Calculated properties

With LAK, we obtain for ReCoO4 (Cmmm, #65) (remark: doubtful: it includes the strain energy of another functional's geometry) a ΔE_f of -1.59 eV atom⁻¹.